gaseous bis(ethylcyclopentadienyl)ruthenium (Ru(EtCp)2), C atom (bonded to 3 H and C; one of 2 alike), molecule in vacuo | HSE06 ΔSCF on r2SCAN+rVV10 geometries (remark: its lab check passed, but lacked some of these elements) | E_B(C 1s) (E_vac = 0, calibrated to one experimental line): 290.28 eV | C 1s XPS peak shift in binding energy, referenced to C with 4 bonded H neighbours in CH4 vapour: -0.57 eV